Computed values

Within r2SCAN, the H_i-Mg_Al complex in alpha-Al2O3 (charge +2, C1 symmetry, atom: the defect's H, with 1 O as neighbours) is found to have a d(H···O) to the closest acceptor that O–H points towards of 1.69 Å, a donor–acceptor distance d(O···O) for the closest acceptor faced by O–H of 2.68 Å and an angle at H between the donor O and the nearest acceptor (O) that the O-H group faces of 171 deg.

The O_i-H_i complex in monoclinic HfO2 (charge -1, C1 symmetry, atom: the defect's H, with 1 O and 2 Hf as neighbours) was studied in r2SCAN, where its d(H···O) to the closest acceptor that O–H points towards equals 1.94 Å, its donor–acceptor distance d(O···O) for the closest acceptor faced by O–H equals 2.88 Å and its angle at H between the donor O and the nearest acceptor (O) that the O-H group faces equals 163 deg.

The point defect H_i in rutile GeO2 in P4_2/mnm, no. 136 (charge +1, Cs symmetry, atom: the defect's H, with 1 O as neighbours) was studied in r2SCAN, where its d(H···O) to the closest acceptor that O–H points towards equals 1.92 Å, its donor–acceptor distance d(O···O) for the closest acceptor faced by O–H equals 2.91 Å and its angle at H between the donor O and the nearest acceptor (O) that the O-H group faces equals 172 deg.

The O_i-H_i complex in monoclinic ZnGaInO4 in P2/m, no. 10 (Ga and Zn ordered in rows, charge -1, C1 but nearly Cs symmetry, atom: the defect's H, with 1 O as neighbours) was studied in r2SCAN (remark: the defect has a further local mode, which wasn't calculated), where its d(H···O) to the closest acceptor that O–H points towards equals 1.99 Å, its donor–acceptor distance d(O···O) for the closest acceptor faced by O–H equals 2.59 Å and its angle at H between the donor O and the nearest acceptor (O) that the O-H group faces equals 119 deg.